First-principles data

[r2SCAN] interstitial H near the interface of SiO2 on relaxed Si0.5Ge0.5(001), 1.0 Å into the amorphous SiO2 from interface 2, bonded to 1 Ge + 1 Si at charge +1, bonded to 1 Si at charge -1 (remark: one site in one model; shallow levels aren't counted): thermodynamically stable charge state for EF at the Si0.5Ge0.5 valence band maximum = 1 e, stable charge q at the Si0.5Ge0.5 conduction-band edge Fermi level position = -1 e